Computed values

| Crystal | Symmetry | Case | Method | Remark | Result |
|---|---|---|---|---|---|
| FeSe (iron selenide) | Cmme | at 1 GPa | LDA | - | magnetic moment 0.00 μB/atom |
| InBNSb | P3m1 | -1.2% biaxial strain in the (0001) plane | PET-MAD-S 1.6 (machine-learned potential) | - | energy relative to the unstrained cell 3.652 meV/atom; mean in-plane stress, positive in tension -2.864 GPa |
| ScB2N3 | Cm | +0.5% biaxial strain in the (001) plane | PBE | - | energy relative to the unstrained cell 0.380 meV/atom; mean in-plane stress, positive in tension 1.669 GPa |
| Ga3P2As | P3m1 | - | PBEsol | - | computed smallest direct gap 1.189 eV |
| TiNbN2 (titanium niobium nitride) | C2/m | -1.5% uniaxial strain along [010] | PBEsol | - | lattice constant a 10.11 Å; lattice constant b 2.987 Å; lattice constant c 5.314 Å; density 7.114 g/cm³; mean distance to the nearest neighbour 2.122 Å; shortest distance from N to its first shell of neighbours 2.084 Å |
| Ga2Al3BAs6 | P3m1 | - | PBE | - | volume 22.1 Å³/atom |
| NbW3S7Se | P3m1 | - | PBE+D3(BJ) | - | volume 18.0 Å³/atom |
| sulvanite-type copper niobium sulfide | - | - | PBE | - | Poisson's ratio (Hill average) 0.237; longitudinal speed of sound in a polycrystal 4.229 km/s; transverse speed of sound in a polycrystal 2.483 km/s; elastic Debye temperature 295.2 K |
| CdZnS2 | P3m1 | -2% biaxial strain in the (11-20) plane | Stillinger-Weber (force field) | without LO-TO splitting | highest zone-center phonon 470 cm-1 |
| In6PAs5 | P3m1 | +1.2% biaxial strain in the (0001) plane | PBEsol | - | volume 28.2 Å³/atom |
| IrCo3 intermetallic | P-6m2 | +1% biaxial strain in the (0001) plane | PET-OMat-S (machine-learned potential) | - | volume 12.2 Å³/atom |
| In2GaPAs2 | P-4m2 | +1% biaxial strain in the (001) plane | PET-MAD-S 1.6+D3(BJ) (machine-learned potential) | - | volume 25.4 Å³/atom |